First-principles data

r2SCAN+rVV10 gives tungsten in an interstitial position (W<sub>i</sub>) in CdMg<sub>3</sub>Te<sub>4</sub> in P-43m, cubic (alloy with ordered site occupancies) a distance from the W atom to its nearest neighbour, Te (charge +3) of 2.98 Å and a distance from the W atom to its nearest neighbour, Cd (charge 0) of 2.69 Å.